Simulation summary

HSE06 hybrid DFT run on MgHgZn2S4 (I-42m), (001) surface, ending in half a plane of Zn over 2 S, from the bulk band edges finished: electron affinity χ = 3.73 eV
r2SCAN meta-GGA run on Al2O3 (C2/m), Ca migration by the vacancy mechanism, θ-phase, on Al's site, paired with a vacancy of Al, charge -4 (remark: r2SCAN's barrier changed by +0.33 eV from the smaller supercell to the larger, so it may not be converged in the cell's size) finished: migration energy along [0 1 0] = 2.96 eV, highest solute-jump saddle-point energy Esp = 2.16 eV, upper bound on the migration barrier in the (0 0 1) plane = 3.35 eV, Em (3D, upper bound) = 3.47 eV
r2SCAN+rVV10 run on Fr₃Bi₂Cl₉ (P3̄m1, No. 164), neutral Cl vacancy, 6i site at (0.17, 0.83, 0.66), Cl-rich conditions finished: formation energy before geometry optimization = 3.10 eV, change in total magnetization = 1 μ_B
HSE06 hybrid DFT run on (100)-oriented α-La₂WO₆ surface, terminated by 2 O over O, La and W, from the bulk band edges finished: electron affinity χ = 2.64 eV